{"compound": "Si₃₆N₂₂C₂₈H₅₄ model of a-SiCN:H at 39 at% H", "system": "reaction Si-H + HF → Si-F + H2 of one molecule with one Si-H bond, at one 1.5 Å bond picked for a low transition state, with the attacked Si bonded to 1 H, 2 N and 1 C, and the leaving H to 1 Si, with the molecule beside it, before it reacts", "method": "r²SCAN+rVV10", "remark": "the glass is a bond-switching model", "net atomic charge on the attacked Si (Bader) [e]": 2.94, "AIM charge on the departing hydrogen atom [e]": -0.69, "AIM charge on the fluorine atom from the reactant molecule [e]": -0.78, "q_Bader(transferred H) [e]": 0.69}